Simulation summary

- monoclinic Cr1 Ni4 Ru1 [C2/m]: DFT-r2SCAN electrons per atom (filled shells, Cr 3d) 5.1, band centre from the Fermi level (filled shells, Cr 3d) -2.49 eV, electrons per atom (filled shells, Ni 3d) 8.8, band centre from the Fermi level (filled shells, Ni 3d) -2.19 eV, electrons per atom (filled shells, Ru 4d) 7.4, band centre from the Fermi level (filled shells, Ru 4d) -3.46 eV
- cubic Ag1 Cd1 Mg1 Y1 [F-43m]: DFT-r2SCAN calculated band gap 0.0 eV
- tetragonal Ag1 Ca2 Pd4 Sb3 [P-4m2]: DFT-r2SCAN absorption of a small sphere in water (400 to 700 nm) 27 μm²/μm³, absorption of a small sphere in water (700 to 1350 nm) 8.4 μm²/μm³
- Cs2KBO3 [C2]: r²SCAN shifted to the HSE06 gap onset of direct absorption at 1 per μm 4.84 eV, calculated onset above band gap 0.81 eV, onset of direct absorption at 10 per μm 5.57 eV, direct absorption at 589 nm 0.00 per μm, efficiency of an ideal solar cell 0.5 μm thick by direct absorption 0.0 %
- monoclinic Be1 O2 Rb2 [C2/m]: DFT-HSE06 calculated band gap 3.6 eV
- orthorhombic Au1 In3 Sr2 [Fmmm]: DFT-r2SCAN states at Fermi level with spin-orbit coupling 0.39 per eV per atom
- tetragonal Cu1 Ga4 Rh3 Sr2 [P-4m2]: DFT-r2SCAN mean Bader basin volume (Sr) 17.8 Å³, mean Bader basin volume (Rh) 23.4 Å³, mean Bader basin volume (Cu) 16.6 Å³, mean Bader basin volume (Ga) 16.7 Å³
- orthorhombic B4 Re1 Th1 [Cmmm]: DFT-r2SCAN states at the Fermi level 0.21 per eV per atom
- tetragonal Au1 Pd1 Si2 Y1 [I-4m2]: DFT-r2SCAN interband ε2 (0.5 eV) 13, interband ε2 (0.75 eV) 23, interband ε2 (1 eV) 22, interband ε2 (1.25 eV) 18, interband ε2 (1.5 eV) 15, interband ε2 (2 eV) 15
- tetragonal Bi1 Mg2 [P4/nmm]: r²SCAN+rVV10 plasma frequency 5.47 eV, rms Fermi velocity 8.45 ×10⁵ m/s, resistivity times mean free path 15.0 ×10⁻¹⁶ Ω m², lowest plasma frequency 4.39 eV, highest plasma frequency 5.93 eV, resistivity times mean free path along best axis 13.2 ×10⁻¹⁶ Ω m²
- tetragonal Cr2 Ru1 Ta3 [P4/mmm]: DFT-r2SCAN plasma frequency 4.84 eV, rms Fermi velocity 5.57 ×10⁵ m/s, resistivity times mean free path 12.6 ×10⁻¹⁶ Ω m², lowest plasma frequency 4.24 eV, highest plasma frequency 5.11 eV, resistivity times mean free path along best axis 11.1 ×10⁻¹⁶ Ω m²
- monoclinic C1 Na2 O7 S1 Sn1 [P2_1/m]: DFT-r2SCAN electrons per atom (filled shells, S 3p) 1.2, band centre from the valence band top (filled shells, S 3p) -7.30 eV, electrons per atom (filled shells, O 2p) 4.9, band centre from the valence band top (filled shells, O 2p) -3.94 eV